formula  case  theory  remark  lower limit of log10 of the uptake rate on W(110) over that on SiO2 (250 °C)  lower limit of log10 of the uptake rate on W(110) over that on SiO2 (350 °C)  upper limit of log10 of the uptake rate on W(110) over that on SiO2 (250 °C)  upper limit of log10 of the uptake rate on W(110) over that on SiO2 (350 °C)
bare W(110) surface relative to amorphous SiO2 with 4.1 OH nm⁻²  initial uptake of tricarbonyl(trimethylenemethane)ruthenium after the inhibitor butanal (100 Pa; a full layer wherever it stays), partial pressure of the precursor: 10 Pa  transition-state theory on optB88-vdW//r²SCAN+rVV10 (no better than guessing on published processes)  r2SCAN+rVV10 missed its lab check on sticking probabilities; first steps on ideal surfaces, not a film's selectivity; one patch of a glass that a learned potential made; the limits are for a further step that takes 1 s or no time; the reference surface relaxed to a lower form; the slab has a lower form; this approach missed its lab check on selectivity; uptake on W(110) is rough  -13.2  -13.5  -7.8  -4.8